Ta<sub>4</sub>Se<sub>7</sub>S in Cm; rev-vdW-DF2; density of states within about 0.4 eV of the Fermi energy: 0.512 states/eV per atom
antiperovskite Cr<sub>3</sub>NAs(100), 10.5 Å film; r²SCAN+rVV10 (remark: doubtful: the cells may be in different spin or electronic states, so their differences needn't come from the stated change); work function: 3.2 eV
In3PAs2 in P21, Ge substituting for In (site 2 of 3), 1 in 12; r²SCAN+D3(BJ)-ATM+SOC (remark: doubtful: it includes the strain energy of another functional's geometry); substitution energy: 1.5 eV
Pd<sub>5</sub>Co in R32, nickel at the cobalt position, 1 in 4; PBEsol+DMFT; largest paramagnetic-state d-shell local moment at long times: 1.912 Bohr magnetons; max. d-shell μ<sub>inst</sub>: 2.033 Bohr magnetons
V8Ru in I4/mmm, (110) surface, 12.6 Å film; DFT-HSE06; work function: 5.0 eV
hexagonal La2O3 in P-3m1, Ge substituting for O (6-fold site), 1 in 18; DFT-r2SCAN; calculated largest spacing between adjacent energy levels near the Fermi level: 0.973 eV; calculated occupied-unoccupied gap: 0.000 eV; vs measured: undoped La2O3 (P-3m1): band gap 5.7 eV
Ni<sub>3</sub>Pt<sub>2</sub>Co(10-10) in P-3m1, 6.8 Å film; DFT-r2SCAN; average nearest-neighbor distance: 2.475 Å; vertical distance between the film's topmost and bottommost nuclei: 6.116 Å; minimum interatomic distance: 2.395 Å
SnAu2F8 in P-1; rVV10 (remark: doubtful); harmonic mean of the directional hole effective masses: 5.683 m_e
Al6BP7 in R3m, neutral Al vacancy (site 6 of 6), 56-atom cell, from the pure elements; DFT-PBEsol; ΔE<sub>f</sub>: 4.4 eV
γ-CuTi-type AgTi, yttrium at the titanium position, 1 in 16; TPSS; density of states within about 0.4 eV of the Fermi energy: 0.596 states/eV per atom
SnZn<sub>2</sub>Mg<sub>3</sub>(110) in P4/mmm, 11.7 Å film; BEEF-vdW; work function: 4.1 eV
NpYSb<sub>2</sub> in P4/mmm; DFT-HSE06 (remark: doubtful: the cell isn't fully relaxed); average volume per atom: 30 Å^3/atom
PbO2, (010) film, about 15 Å thick, with S for the outermost O; DFT-r2SCAN; density of states within about 0.2 eV of the Fermi energy: 0.110 states/eV per atom
Sn<sub>2</sub>NbZrS<sub>8</sub> in Pm, bismuth at the tin position (site 2 of 2), 1 in 8; HSE06+D3(BJ); density of states within about 0.4 eV of the Fermi energy: 0.152 states/eV per atom
In<sub>8</sub>PAs<sub>7</sub> in Amm2, iron at the indium position (site 3 of 5), 1 in 16; DFT-r2SCAN; cell length a: 4.285 Å; b: 17.11 Å; c-axis length: 12.08 Å; ⟨d⟩ from the doped site to its 4 NNs: 2.442 Å; ΔV<sub>atom</sub>/V<sub>atom</sub>: -1.554 %
In<sub>2</sub>GeSTe<sub>2</sub>(110) in I4mm, 11.8 Å film; r²SCAN+SOC (remark: doubtful); density of states within about 0.2 eV of the Fermi energy: 0.285 states/eV per atom
NaLuO2 in R-3m, (10-10) surface, 5.7 Å film; r²SCAN+rVV10; specific surface energy: 2.4 J m⁻²
W3MoS2Se6 in Cm, Nb substituting for W (next to 6 Se), 1 in 6; PET-OMat-S+D3(BJ) (machine-learned potential); substitution energy: -0.9 eV
Ni<sub>2</sub>PtPdFe<sub>2</sub>Co<sub>2</sub> in P2/m; DFT-PBEsol; average volume per atom: 12 Å^3/atom
B1 CeN(110), 7.1 Å film; optPBE-vdW; density of states within about 0.2 eV of the Fermi energy: 2.785 states/eV per atom
Cd<sub>2</sub>Ba in Imma; DFT-r2SCAN; density of states within about 0.2 eV of the Fermi energy: 0.706 states/eV per atom
SnZnYb in P6<sub>3</sub>mc; r²SCAN+rVV10 (remark: doubtful); density of states within about 0.2 eV of the Fermi energy: 1.675 states/eV per atom
Ir<sub>3</sub>Ti<sub>4</sub>(010) in P-1, 11.5 Å film; HISS; density of states within about 0.2 eV of the Fermi energy: 0.447 states/eV per atom
TaLa<sub>2</sub>KO<sub>6</sub> in R3, cesium at the potassium position, 1 in 4; DFT-HSE06; substitution energy: 0.8 eV